LAK on r2SCAN geometries gives an O atom (bonded to 1 In, 1 Ga and 1 Zn; 3.08 Å from the defect) at an O vacancy holding one H (charge +1; as H on metal; the missing O was bonded to 2 In and 1 Ga; nearest metals Ga at 1.8 Å, In at 2.3 Å, In at 2.7 Å, Zn at 3.2 Å and In at 3.5 Å) in low-density a-InGaZnO₄ (ρ = 4.75 g/cm³) (remark: such values missed their lab check; a learned potential made the glass) a quadrupole coupling C_Q of ¹⁷O of 5.40 MHz.